With r²SCAN+SOC, we obtain for tetragonal Ag3Ba2Ca6Zn in I4mm (remark: doubtful: it includes the strain energy of another functional's geometry) a mixing enthalpy with respect to P4mm BaCa3Zn2 and P4mm BaCa3Ag2 of 3.513 meV/atom.